Calculated properties

F/Cu(111) at a coverage of 4.6 atoms/nm², recoil ejection of CuF from the surface, kick along the outward normal to the group CuF as a whole with ligands that it shared with its neighbours, which has 9 Cu-Cu and 2 F-Cu bonds to the surface and whose Cu lies 1.45 Å below the highest atom, 0.66 nm² cell at 0 K, one trajectory after a recoil of 5.387 eV | r2SCAN molecular dynamics (remark: may be off, as the trajectory didn't conserve energy well) | greatest force pulling the CuF back 1.83 eV/Å | rise of the CuF at the greatest force 0.780 Å | angle of its flight from the normal (as the CuF comes clear) 6 degrees | kinetic energy of its lateral motion (as the CuF comes clear) 0.01 eV | kinetic energy of its rotation and vibration (as the CuF comes clear) 0.06 eV | kinetic energy of the slab (as the CuF comes clear) 0.22 eV
bare TiN(100), reaction [C4H7O]* + MoF6 → F* + [C4H7O]MoF5* at a full inhibitor layer of butanal (bound by butanal → C4H7O* + ½ H2; 5.6 per nm²), less one molecule per cell,, 1.78 nm² cell, gas at 10 Pa | transition-state theory on r2SCAN+rVV10 (remark: not checked against measurements; a lower path may exist; from a constrained structure, not a true saddle; the top may be a constrained point on the way into the layer; with estimated vibrations) | log10 of the prefactor of the reaction from the adsorbed state in s⁻¹ (400 °C) 14.6 | log10 of the rate constant of the reaction from the adsorbed state in s⁻¹ (400 °C) -7.0